Calculated properties

Within r2SCAN+rVV10, HNEt2 adsorbed on bare Ru(0001) (coverage 0.99 per nm², intact) (remark: this method missed its lab check) is found to have an adsorbate binding energy Eb (more negative = stronger binding) of -1.65 eV. Within HSE06 (relaxed in HSE06), N_O in amorphous In-Zn oxide (In:Zn = 5:1) (O site, first shell in the undefected cell: 2 Zn at 1.97, 2.01 Å + 2 In at 2.16, 2.18 Å) (remark: a learned potential made the glass; not checked against measurements, and a related check on crystals missed; one site in one model) is found to have a (1+/0) donor level below the conduction band of 0.11 eV, a (0/1-) acceptor level below the conduction band of 0.57 eV, a (1+/1-) transition level above the valence band of 1.51 eV, a (1+/0) donor level above the valence band of 1.74 eV and a (0/1-) acceptor level above the valence band of 1.29 eV. Within transition-state theory with Eckart tunneling on r2SCAN-D4//ωB97X-D3(BJ), the gas-phase silylation TaF5 + Si2H6 → Ta(SiH3)F4 + SiH3F (remark: not checked against measurements) is found to have a decadic logarithm of the reaction rate constant in cm³ per molecule per second at 100 °C in the high-pressure limit of -28.8, a decadic logarithm of the reaction rate constant in cm³ per molecule per second at 200 °C in the high-pressure limit of -25.8, a decadic logarithm of the reaction rate constant in cm³ per molecule per second at 300 °C in the high-pressure limit of -23.8 and a decadic logarithm of the reaction rate constant in cm³ per molecule per second at 400 °C in the high-pressure limit of -22.3. The reaction [CO2]H* + RuO4 → [CO2]ORuO2(OH)* at a full inhibitor layer of HCOOH (bound by HCOOH + NH2* → CHO2* + NH3; 4.3 per nm²), less one molecule per cell, on amorphous Si3N4 with surface densities of 4.3 NH2 and 4.3 NH per nm² (1.16 nm² surface unit cell, gas-phase pressure of 10 Pa) was studied in transition-state theory on HSE06-D3(BJ)//r2SCAN+rVV10 (remark: not checked against measurements; its edge-sharing tetrahedra may be unusually reactive; one patch of a glass that a learned potential made; the slab has a lower form; with estimated vibrations), where its Arrhenius parameter Ea for the rate constant from the adsorbed state at 250 °C equals 0.63 eV, its log10 of the surface reaction rate constant relative to the adsorbed state, k in s⁻¹, T = 250 °C equals 5.8, its log10 kr (reverse reaction, kr in s⁻¹) at 250 °C equals -16.1 and its log10 of the reaction probability per impingement at T = 250 °C equals -4.8. an adlayer of NiCp on Ni/Si-terminated NiSi(111) (simulation cell of 1.16 nm² in the surface plane) was studied in rev-vdW-DF2 (remark: not checked against measurements; a forced packing, past saturation), where its average formation energy per adsorbate at a coverage of 5.2 nm⁻², relative to bulk Ni and gas-phase CH4 and H2 equals 5.47 eV. a C vacancy near the interface of SiO2 on 4H-SiC(11-20) (4H-SiC region, 5.3 Å from interface no. 2, 4 Si in the site's first coordination shell) was studied in HISS (remark: one site in one model; the same calculation in HSE06 missed its lab check), where its spacing of the (q/q−1) and (q+1/q) charge transition levels, U_eff = ε(q/q−1) − ε(q+1/q), at q = +1 equals 0.07 eV, its spacing of the (q/q−1) and (q+1/q) charge transition levels, U_eff = ε(q/q−1) − ε(q+1/q), at q = 0 equals 1.28 eV and its spacing of the (q/q−1) and (q+1/q) charge transition levels, U_eff = ε(q/q−1) − ε(q+1/q), at q = -1 equals -0.05 eV. Within LC-ωPBE-D3(BJ)/SMD//B3LYP-D4 with no outer waters and a literature proton hydration energy, the aqueous half-reaction [RuOF3(OH)(H2O)] + 2 e⁻ ⇌ [RuF3(OH)3]²⁻ (remark: the same calculation in ωB97M-V/SMD missed its lab check; the method's mean absolute error on like measurements is 0.44 V) is found to have an E° vs SHE of 1.48 V. Within scalar-relativistic r2SCAN, an isolated pair of neutral Kr and Cd atoms (lowest electronic state found) is found to have an E(next) − E(lowest) for the electron configurations found at R = 0.3 Å of 0.33 eV, an E(next) − E(lowest) for the electron configurations found at R = 0.45 Å of 0.05 eV, an E(next) − E(lowest) for the electron configurations found at R = 0.5 Å of 0.08 eV, an E(next) − E(lowest) for the electron configurations found at R = 0.7 Å of 0.06 eV and an E(next) − E(lowest) for the electron configurations found at R = 0.8 Å of 0.52 eV. Within r2SCAN+rVV10, the reaction O-H* + O-MoO2Cl* → (O)2MoO2* + HCl (later ligand exchange; following O-H* + MoO2Cl2 → O-MoO2Cl* + HCl; the grafted Mo is bonded to one O of the surface) on Si(100)-(2×1), with one OH and one H on each dimer, and every OH on the same side of the row (1.18 nm² cell) (remark: not checked against measurements) is found to have a reaction energy including product desorption of 0.77 eV, an energy change of reaction up to the adsorbed products of 0.51 eV and a desorption energy of the gaseous product of 0.26 eV. Within r2SCAN+SOC + Boltzmann transport with a constant mean free path, TaNi2 (space group I4/mmm) (r2SCAN structure) (remark: the same calculation in r2SCAN missed its lab check; the lattice has imaginary phonons at 295 K in one or more functionals) is found to have an ordinary low-field Hall coefficient RH for B ∥ a at 295 K (negative for electrons) of 0.772 ×10⁻¹⁰ m³/C, a weak-field ordinary Hall constant at 295 K for a c-axis field (positive if hole-like) of 1.26 ×10⁻¹⁰ m³/C and an ordinary Hall effect (OHE) coefficient averaged over orientations at 295 K (weak field, negative for electrons) of 0.933 ×10⁻¹⁰ m³/C. Within scalar-relativistic r2SCAN, an isolated pair of neutral Li and Cd atoms (lowest electronic state found, spin-unrestricted) is found to have a Nα − Nβ at R = 0.8 Å of 1, a Nα − Nβ at R = 0.9 Å of 1, a Nα − Nβ at R = 1 Å of 1, a Nα − Nβ at R = 1.1 Å of 1, a Nα − Nβ at R = 1.2 Å of 1 and a Nα − Nβ at R = 1.3 Å of 1. Migration of the germanium interstitial in HZO (HfZrO4) (space group Pc) (an ordered alloy, path: the lowest for long-range travel along one line, charge 0) was studied in HSE06 hybrid DFT (remark: not checked against measurements), where its diffusion energy barrier equals 1.43 eV. gaseous MeNO2⁺ (doublet, cation of: nitromethane) was studied in ωB97X-D3(BJ), where its lowest Hirshfeld spin population (Nα − Nβ) on one O atom equals 0.01 and its highest Hirshfeld-partitioned spin population at a single O center equals 0.90. H at a vacancy trap on the Ti sublattice of titanium nitride (TiN) (space group Fm-3m) (H coordinated by 1 N) was studied in RPBE on rescaled r2SCAN geometries (remark: not checked against measurements), where its interstitial H–vacancy binding energy without zero-point correction (positive = attractive) equals 1.81 eV and its Eb(H–vacancy) for interstitial H (positive = bound, incl. r²SCAN ZPE) equals 1.77 eV. Within r2SCAN+rVV10, initially bare Si0.5Ge0.5(100), with buckled dimers (p(2×2)), after adsorbing 16.3 F per nm² (lateral cell area of 1.23 nm²) (remark: a rebuilt layer, which a real surface needn't reach; from a provisional projection; one random arrangement of the alloy) is found to have a mean ICOHP of the intact back bonds to Ge, Si before the modification (surface Ge bonded to 1 F of the added atoms) of -4.75 eV and a mean ICOHP of the intact back bonds to Ge, Si after the modification (surface Ge bonded to 1 F of the added atoms) of -5.53 eV. The reaction O-H* + CoCp(CO)2 → O-Co(CO)2* + CpH (CoCp(CO)2 = dicarbonyl(cyclopentadienyl)cobalt) on model SiOCH: methylated a-SiO2, 2.8 Si-CH3 nm⁻², 1.4 OH nm⁻² (1.45 nm² surface unit cell, gas-phase pressure of 10 Pa) was studied in transition-state theory on optB88-vdW//r2SCAN+rVV10 (remark: not checked against measurements; a structure isn't fully relaxed; one patch of a glass that a learned potential made; the slab may have a lower form), where its Ea for desorption of the gaseous product (Arrhenius, 250 °C) equals 0.71 eV and its log10 k_des (k_des in s⁻¹) for the gaseous product at 250 °C equals 10.4. Within r2SCAN+rVV10, a 6-atom Mn cluster on bare monoclinic HfO2(-111) (lowest heaped or upright form) is found to have a shortest Mn-Mn distance in the cluster of 2.30 Å, a distance to the nearest surface O atom of 1.93 Å, a cluster net charge from Bader analysis of 0.86 e, a Hirshfeld-partitioned net spin moment on the supported cluster of 3.9 μ_B and a cluster–substrate binding energy excluding the relaxation of the detached cluster (positive = bound) of 6.68 eV. Within a collision-limit estimate on ωB97M(2)//PBE0-D3(BJ), the gas-phase reaction MgI → Mg + I (remark: not checked against measurements) is found to have a log10 k∞ (s⁻¹), upper bound, 200 °C of -6.5, a log10 k∞ (s⁻¹), upper bound, 300 °C of -2.9 and a log10 k∞ (s⁻¹), upper bound, 400 °C of -0.4. (2,4-dimethylpentadienyl)(ethylcyclopentadienyl)ruthenium adsorbed on 4H-SiC(0001), with one OH on each top Si atom (undissociated, 1.02 molecules/nm²) was studied in r2SCAN+rVV10 (remark: an idealized termination), where its min. nonbonded d(H···O), H in adsorbate, O in surface equals 2.39 Å and its largest change in Ru-C bond length on adsorption equals -0.026 Å. Within LC-ωPBE-D3(BJ)/SMD//B3LYP-D4, Si–N bond scission by NH4⁺/HF2⁻ in water for the Si(NH2)2(OH)-NHSiH3 cluster model of silicon nitride (3 more waters included explicitly, 1 mol dm⁻³ etchant with its components already associated, proceeds associatively) (remark: this method missed its lab check) is found to have a product-complex free energy at 25 °C, referenced to the free reactants of -47.4 kJ mol⁻¹. Within r2SCAN meta-GGA, interstitial F in amorphous In-Ga-Zn oxide (In:Ga:Zn = 1:4:1) (charge -1, as a fluoride ion, with F bonded to In at 2.19 Å, In at 2.21 Å) (remark: a learned potential made the glass) is found to have a highest local vibrational mode frequency of the defect (harmonic, frozen host) of 355 1/cm and a Bader charge on that F atom of -0.81 e. Within DFT (PBEsol), Sr-deficient perovskite SrTiO3 with 1 Sr-site vacancy and 2 Sr-site La per 4 f.u. (lowest arrangement found, stress-free, space group Amm2) (remark: not checked against measurements) is found to have a calculated VBM–CBM gap of 2.2 eV. Within r2SCAN-D4//ωB97X-D3(BJ), gaseous RhI2 (name: rhodium diiodide) (remark: not checked against measurements; probably a little low, as the bonds to iodine come out too short) is found to have a first VDE of the corresponding monoanion of 3.30 eV. Ag migration by the vacancy mechanism in MoSi2 (space group I4/mmm) (on Mo's site, paired with a vacancy of Mo) was studied in optB86b-vdW on r2SCAN geometries (remark: not checked against measurements; may not be converged with the cell's size), where its solute–vacancy binding energy (positive = attractive) equals 0.32 eV.